Simulation summary

NiSeO3 (C2/m) by r2SCAN+U+rVV10 => electron mass within layers 1.7 m_e, electron density of states mass 3.0 m_e, effective density of conduction states at 300 K 1.3e+20 per cm³, distance to the next conduction band of its spin 0.21 eV, hole mass 6.7 m_e, hole mass within layers 4.9 m_e